First-principles data

ordered Cd0.375Zn0.625S0.75Te0.25 (P3m1), +1.6% (0001) biaxial strain; TPSSh; computed Eg^dir: 1.113 eV
MgZr2N (C2/m); PBEsol; E_form: -0.99 eV atom⁻¹
Sc5InGaN7 (R3m); HSE06; computed energy band gap: 1.36 eV
CoIn4 (Im-3m); PET-OMat-S (machine-learned potential); E_form: 0.04 eV atom⁻¹